Crystal  System  Functional  Remark  Result
an O vacancy near the interface of SiO2 on the polar faces of Al0.25Ga0.75N  1.8 Å into the amorphous SiO2 from interface 2, the N face, (000-1), of Al0.25Ga0.75N against SiO2, at a site bonded to 1 Ga + 1 Si  r2SCAN  one site in one model; the defect moves or rebonds away from this site; not converged with the cell's size; the same calculation in HSE06 missed its lab check  thermodynamic charge transition level ε(+2/0) referenced to the Al0.25Ga0.75N valence band maximum 1.60 eV
•N≡Si2Ga dangling bond with an added F, near the interface of Si3N4 on polar-face Al0.25Ga0.75N  d = 1.1 Å into a-Si3N4 from the metal-polar (0001) Al0.25Ga0.75N interface (#1)  HISS  one site in one model; a lower structure may be missing; the passivant doesn't stay bonded at the defect; the defect moves or rebonds away from this site; the same calculation in HSE06 missed its lab check  thermodynamic charge transition level ε(-1/-2) referenced to the Al0.25Ga0.75N valence band maximum 2.86 eV
O_N near the Al2O3/Al0.25Ga0.75N(0001) interface  Ga-face Al0.25Ga0.75N(0001)/Al2O3, interface no. 1, 3.6 Å on the Al0.25Ga0.75N side  TASK  one site in one model; one charge is only metastable; the same calculation in HSE06 missed its lab check  thermodynamic charge transition level ε(+1/0) referenced to the Al0.25Ga0.75N valence band maximum 3.91 eV